| crystal | system | functional | remark | result |
|---|---|---|---|---|
| unpassivated NiO(100) surface | ligand transfer O* + SOCl2 → O-SOCl* + Cl*, which hands Cl to a top Ni atom (originally bonded to 5 O), 1.38 nm² cell | r2SCAN+rVV10 | the saddle covers only a later part of the step; the saddle may be that of another motion | zero-point contribution to the energy of the transition state above the separated reactants 0.05 eV |
| amorphous SiO2 with one OH group to six Si (modelled as Si36O75H6) | reaction Si-O + HBr → Si-Br + H-O of one molecule with one Si-O bond, at one 1.64 Å bond picked for a low transition state, with the attacked Si bonded to 4 O, and the leaving O to 2 Si at an angle of 125° to the bond | r2SCAN+rVV10 | the glass is a bond-switching model; the highest of 2 saddles; rough, as the saddle's unstable mode wasn't resolved; a higher saddle may lie on the way | ZPE correction to the TS energy (relative to the gas-phase molecule and the empty glass) 0.14 eV |
| NH₂/NH-terminated a-Si₃N₄ (4.3 NH₂ nm⁻², 4.3 NH nm⁻²) | etch step (*N)2SiF2 + HF(g) + H2O(g) → (*N)SiF3 + *NH + H2O(g) (HF breaking the Si-N back bond, with H2O as the proton's relay; once the site has reacted with 1 HF), at the Si that starts bonded to F at 1.59, F at 1.60, N at 1.71 and N at 1.73 Å, whose 1.71 Å bond breaks, 1.16 nm² cell | r2SCAN+rVV10 | one patch of a glass that a learned potential made; one site of one small amorphous model; the surface is metastable, as it has a lower form | zero-point energy difference, transition state minus isolated reactants 0.06 eV |
| Al₃O₃N in the amorphous state | reaction Al-O + NH3 → Al-NH2 + H-O of one molecule with one Al-O bond, at one 1.86 Å bond picked as typical, with the attacked Al bonded to 5 O and 1 N, and the leaving O to 3 Al at angles of 129° and 140° to the bond | r2SCAN+rVV10 | a learned potential made the glass; other bonds change too; rough, as the saddle's unstable mode wasn't resolved; includes a lasting rearrangement of the glass | ZPE correction to the TS energy (relative to the gas-phase molecule and the empty glass) 0.13 eV |